Computed values

1. Au-Ag-In compound Au3Ag2In3 (C2/m), Mg incorporated on the In sublattice (Mg_In) (next to 4 Ag and 6 Au), 1 out of 9: r2SCAN ΔE_sub -0.7 eV
2. Sc-Rh-In compound Sc4Rh5In (P4/mmm), (101) facet, thickness t = 12.6 Å: r2SCAN surface energy σ 2.2 J m-2
3. chalcopyrite magnesium silicon arsenide, Lu incorporated on the Mg sublattice (Lu_Mg), 1 out of 16: SevenNet-l3i5 (machine-learned potential) ΔE_sub -0.3 eV
4. Sc-Hf-In compound ScHf4In5 (P4/mmm), neutral Hf-on-Sc antisite (Hf_Sc), 40-atom supercell, elemental reference states: PET-OMat-S (machine-learned potential) energy of formation 0.7 eV
5. Mg4SeTe3 (R3m), (11-20) surface, 6.7 Å film: HSEsol theoretical E_g^dir 3.100 eV
6. MnCr2TaO8 (Cmmm): LDA (remark: not the ground state) electronic DOS in a window of about ±0.4 eV centered on the Fermi energy 0.445 states/eV per atom, spin polarisation of the electronic states near the Fermi level 31.72 %, highest spin magnetic moment among all atomic sites 2.671 μB
7. Re2SeTe3 (P-1), atomically thin sheet, 1L: r2SCAN+D3(BJ) theoretical E_g^dir 1.319 eV
8. L12 Fe3Pt (Pm-3m), Ti substituting for Pt, 1 in 8: PET-OMat-S (machine-learned potential) ΔE_sub 0.3 eV
9. wurtzstannite Cu2HgGeS4, Br incorporated on the S sublattice (Br_S) (site 2 of 3), 1 out of 16: HSE06 theoretical energy of the lowest unoccupied state relative to the highest occupied state 0.000 eV
10. Sn4SiGe5 (Cm), neutral Si-on-Ge antisite (Si_Ge) (site 5 of 5), 30-atom supercell, elemental reference states: SevenNet-0 (machine-learned potential) energy of formation 0.2 eV
11. Cr-Rh-Zn compound Cr2Rh3Zn (P4/mmm), (110) facet, thickness t = 6.3 Å: PBEsol E_vac − E_F 4.8 eV
12. scandium tantalum niobium germanide (Sc2TaNbGe2), (001) thin film, approx. thickness 15 Å, Zr instead of the outermost Sc: HSE06 electronic DOS in a window of about ±0.2 eV centered on the Fermi energy 0.798 states/eV per atom